Computed values

At the B3LYP-D4/C-PCM level, the fourth transition state in the aqueous cleavage of the Si-O bond of Si(OH)F2-OSiH3 (a cluster model of SiO2) by HF2⁻ with NH4⁺ (3 further explicit waters, etchant at 1 mol/L, its parts already together, associative path; at this point: H transfer) shows a length of the Si–O bond to the leaving group of 1.862 angstrom and a magnitude of the imaginary vibrational frequency of 524 cm^-1.
At the B3LYP-D4/C-PCM level, the second transition state in the aqueous cleavage of the Si-O bond of Si(OSiH3)2F-OSiH3 (a cluster model of SiO2) by water (helped by ethylenediamine) (3 further explicit waters, etchant at 1 mol/L, associative path; at this point: H transfer) shows a length of the Si–O bond to the leaving group of 1.823 angstrom and a magnitude of the imaginary vibrational frequency of 777 cm^-1.
At the ωB97X-D3(BJ) level, the saddle point of the gas-phase CH3C(O)OH + c-(CH2SiH2CH2SiH2) → CH3SiH2CH2SiH2OC(CH3)O reaction (singlet path; second reactant: a molecular model of a carbosilane ring of two Si; surface modeled: a low-k organosilicate) shows a forming Si–O bond length of 2.01 angstrom and a BO_Mayer(Si–O) of the forming bond of 0.58.
According to B3LYP-D4/C-PCM, the second transition state for Si–O bond cleavage in the SiO2 cluster model Si(OSiH3)2Cl-OSiH3 by HF and H3O⁺ in aqueous solution (3 further explicit waters, etchant at 1 mol/L, its parts already together, associative path; at this point: H transfer) has a length of the Si–O bond to the leaving group of 1.796 angstrom and a magnitude of the imaginary vibrational frequency of 465 cm^-1.
At the B3LYP-D4/C-PCM level, the first intermediate in the aqueous cleavage of the Si-O bond of Si(OSiH3)2F-OSiH3 (a cluster model of SiO2) by NH2O⁻ (3 further explicit waters, etchant at 1 mol/L, associative path; at this point: adduct) shows a length of the Si–O bond to the leaving group of 1.741 angstrom.
At the B3LYP-D4/C-PCM level, IM2 (aqueous Si–O cleavage by OH⁻, SiF3-OSi(OSiH3)3 cluster model of SiO2) (3 further explicit waters, etchant at 1 mol/L, associative path; at this point: adduct) shows a length of the Si–O bond to the leaving group of 1.729 angstrom.
At the B3LYP-D4/C-PCM level, the intermediate in the aqueous cleavage of the Si-O bond of Si(OSiH3)2F-OSiH3 (a cluster model of SiO2) by acid hydrolysis with H3O⁺ (3 further explicit waters, etchant at 1 mol/L, associative path; at this point: adduct) shows a length of the Si–O bond to the leaving group of 1.635 angstrom.
At the B3LYP-D4/C-PCM level, the first intermediate in the aqueous cleavage of the Si-O bond of Si(OH)3-OAl(OH)2(H2O) (a cluster model of a silicate of Al) by HF2⁻ (3 further explicit waters, etchant at 1 mol/L, associative path; at this point: adduct) shows a length of the Si–O bond to the leaving group of 1.624 angstrom, a new-bond length d(Si–F) of 1.816 angstrom and a bond angle between the newly attached and departing groups of 92 deg.
According to B3LYP-D4/C-PCM, the first intermediate in the aqueous cleavage of the Si-O bond of SiF3-OSi(OH)3 (a cluster model of SiO2) by H2F3⁻ (3 further explicit waters, etchant at 1 mol/L, associative path; at this point: adduct) has a length of the Si–O bond to the leaving group of 1.641 angstrom.
According to B3LYP-D4/C-PCM, the third transition state in the aqueous cleavage of the Si-O bond of SiH(OH)2-OSiH3 (a cluster model of hydrogen silsesquioxane) by H3PO4 (3 further explicit waters, etchant at 1 mol/L, associative path; at this point: Si-O breaks) has a length of the Si–O bond to the leaving group of 2.354 angstrom and a magnitude of the imaginary vibrational frequency of 89 cm^-1.
At the B3LYP-D4/C-PCM level, the intermediate in the aqueous cleavage of the Si-O bond of Si(CH3)(OCH3)(CH2OC(O)(C(CH3)(=CH2)))-OCH3 by acid hydrolysis with H3O⁺ (3 further explicit waters, etchant at 1 mol/L, associative path; at this point: adduct) shows a length of the Si–O bond to the leaving group of 1.893 angstrom.
At the B3LYP-D4/C-PCM level, the second intermediate in the aqueous cleavage of the Si-O bond of Si(OSi(OH)3)(OH)2-OSi(OH)3 (a cluster model of SiO2) by HF with H3O⁺ (3 further explicit waters, etchant at 1 mol/L, its parts already together, associative path; at this point: adduct) shows a length of the Si–O bond to the leaving group of 1.666 angstrom, a new-bond length d(Si–F) of 1.796 angstrom and a bond angle between the newly attached and departing groups of 88 deg.